First-principles data

[r2SCAN with semicore states] amorphous InGaZnO4 (a-InGaZnO4), O atom (bonded to 2 In and 1 Zn at 1.95 to 2.08 Å), pristine, quenched model 7 (remark: such values missed their lab check; a learned potential made the glass): ¹⁷O quadrupolar coupling constant C_Q = 4.74 MHz
[HSE06 on r2SCAN geometries] amorphous 1:3:6 indium-gallium-zinc oxide, O atom (bonded to 2 In and 2 Zn at 1.95 to 2.22 Å), pristine, quenched model 4 (remark: such values missed their lab check; a learned potential made the glass): ¹⁷O quadrupolar coupling constant C_Q = 2.10 MHz